r2SCAN on HSE06 geometries gives a C substitutional on Al complexed with a Zn substitutional on Al in sapphire (Al2O3) (charge +2, spin 1, about C1 symmetry, nucleus: O with 2 Al at 1.86 to 1.90 Å and 1 Zn at 1.96 Å, with the most spin) (remark: in a test radical the isotropic part was over 25% off the all-electron value) an isotropic ¹⁷O HFCC of -43.8 MHz and an anisotropic ¹⁷O hyperfine coupling constant b (A∥ = a + 2b) of -51.1 MHz.
hybrid DFT (HSE06) gives an Al substitutional on Hf complexed with a Cu interstitial in monoclinic HfO2 (charge +1, spin 1/2, about C1 symmetry, nucleus: O with 1 Cu at 1.90 Å, 1 Al at 2.13 Å and 2 Hf at 2.18 to 2.25 Å, 1.9 Å from the atom with the most spin) an isotropic ¹⁷O HFCC of -32.1 MHz, an anisotropic ¹⁷O hyperfine coupling constant b (A∥ = a + 2b) of -17.1 MHz, an oxygen-17 quadrupole coupling constant (QCC) of -3.19 MHz, an asymmetry of the EFG tensor of 0.73, a local spin population from Voronoi analysis of 0.094 electrons and a s-orbital spin population in the atom's PAW sphere of 0.004 electrons.
r2SCAN on HSE06 geometries predicts that Sc on Zr's site next to a vacancy of O in monoclinic ZrO2 in P21/c (charge +2, spin 1/2, on the O site with 3 Zr at a mean 2.09 Å, about C1 symmetry, nucleus: O with 2 Zr at 2.05 to 2.18 Å and 1 Sc at 2.11 Å, 2.51 Å from the atom with the most spin) (remark: in a test radical the isotropic part was over 25% off the all-electron value) has an isotropic ¹⁷O HFCC of -31.2 MHz and an anisotropic ¹⁷O hyperfine coupling constant b (A∥ = a + 2b) of -24.2 MHz.
PBEsol on HSE06 geometries predicts that an Al substitutional on Si complexed with a N substitutional on O in zircon-type HfSiO4 (charge +1, spin 1/2, about C1 symmetry, nucleus: O with 1 N at 1.43 Å, 1 Si at 1.75 Å and 2 Hf at 2.42 to 2.43 Å, 1.43 Å from the atom with the most spin) (remark: this charge is never the stable one) has an isotropic ¹⁷O HFCC of -8.73 MHz, an anisotropic ¹⁷O hyperfine coupling constant b (A∥ = a + 2b) of -11.7 MHz, an oxygen-17 quadrupole coupling constant (QCC) of -11.4 MHz and a local spin population from Voronoi analysis of 0.059 electrons.